DFT results

Calculations on rock-salt TiN (Fm-3m) with LDA (remark: without LO-TO splitting) yield a highest optical phonon frequency at Γ of 552 cm^-1.